orthorhombic CaReO4 (space group Pbcn) was studied in DFT (r2SCAN), where its mean net atomic charge of Ca from Bader analysis equals 1.66 e, its mean net atomic charge of Re from Bader analysis equals 2.78 e and its mean net atomic charge of O from Bader analysis equals -1.11 e.